Simulation summary

Within DFT (PBEsol), the band of the O-H stretch of hydrogen-bonded OH bonded to Si (the highest in wavenumber of 3 such; one mode per cell) at the reacting site before the step O-H* + SiMe3Cl → O-SiMe3* + HCl on amorphous SiO2 with 4.1 OH/nm² (in-plane cell area of 1.5 nm²) (remark: one small patch, and a learned potential made the glass) is found to have an average interatomic distance in the bonds that stretch of 0.984 Å. Within rev-vdW-DF2, the band of the antisymmetric Mo-F stretch of F bonded to Mo (mixed with the motion of the slab's own bonds; wag of NH2 bonded to Si; one mode per cell) at the reacting site after the step N-H* + MoF6 → N-MoF5* + HF on β-Si3N4(0001) (NH2: 6.0 nm⁻², NH: 6.0 nm⁻²) (in-plane cell area of 1.5 nm²) (remark: the product may have lower forms) is found to have an average interatomic distance in the bonds that stretch of 1.911 Å.